Simulation summary

SrMg2As2 (space group No. 164) was studied in evGW0 from r2SCAN, where its evGW0 direct band gap equals 2.81 eV.
Within r2SCAN+rVV10, LiSr2Sn3 (space group No. 59) is found to have a maximum plasma frequency over all directions of 4.66 eV and a plasma frequency anisotropy (ω_p,max − ω_p,min) of 3.64 eV.
Hf3SiN (space group No. 63) was studied in GGA-PBEsol, where its fully quasi-harmonic average linear thermal expansivity at 300 K using the PBEsol functional equals 6.7 ×10⁻⁶ K⁻¹ and its magnitude of the average linear CTE at 300 K from PBEsol equals 6.5 ×10⁻⁶ K⁻¹.
Within r2SCAN+rVV10, Cu2ZnCl4 (space group No. 121) (remark: without LO-TO splitting) is found to have a highest phonon wavenumber at q = 0 (without LO–TO splitting) of 288 1/cm.
Within r²SCAN, NbPS (space group No. 71) is found to have a ρ_calc of 5.28 g/cm3, a decomposition energy (negative if stable) of 41 meV/atom, a cohesive energy of 5.21 eV per atom and a DOS(E_F) of 0.47 per eV per atom. Experiment gives it a density of 5.29 g/cm³ (powder).
Within r²SCAN, LaYFe4B4 (space group No. 123) is found to have an atomic volume of 13 Å³ per atom.
Within r²SCAN, monoclinic Cu2GeS3 (space group No. 9) is found to have a calculated Kane parameter E_p for the transition across the lowest direct bandgap of 1.24 eV.
ordered In0.5Ga0.5S (space group No. 31) was studied in r2SCAN+rVV10, where its frequency of the lowest Γ-point optical mode equals 51 1/cm and its highest phonon frequency at Γ with the non-analytical term correction equals 378 1/cm.
Within HSE, BiBrF2 (space group No. 39) is found to have a calculated bandgap of 2.6 eV.
PbGeTe2 (space group R3m) was studied in r2SCAN, of the electrons alone, at long wavelengths, where its optical birefringence equals 0.154 and its optical refractive index equals 5.540.
Within r2SCAN+rVV10, ordered Hf0.5Zr0.5Se0.5S2.5 (space group No. 6) is found to have an electron effective mass m* of 0.27 m₀.
NaLi4Sb (space group No. 164) (no spin) was studied in r²SCAN, where its formation enthalpy equals -0.4 eV per atom.
Within r²SCAN, K2BaPt3P3 (space group No. 187) is found to have a ρ_calc of 6.86 g/cm3, a decomposition energy (negative if stable) of 140 meV/atom, a cohesive energy of 4.23 eV per atom and a DOS(E_F) of 0.75 per eV per atom.
Within HSE, LuAlO3 (space group No. 194) is found to have a calculated direct band gap of 5.68 eV.
Within r2SCAN+rVV10, for the best-conducting or the mean polarisation, KLi4Sb4 (space group No. 71) is found to have a lowest plasmon energy (best-conducting or mean polarization) of 12.91 eV.
Zn(OH)F (space group Pnma) was studied in the Bethe-Salpeter equation (on r2SCAN's bands), where its first bright exciton's total oscillator strength equals 0.29 per nm³, its ΔE_ST equals 85.0 meV, its oscillator strength of the first bright exciton along its strongest polarization direction equals 0.9 per nm³, its S_1 exciton binding energy (BSE) equals 0.647 eV and its energy separation from S_1 to the first bright excitonic state equals 60 meV.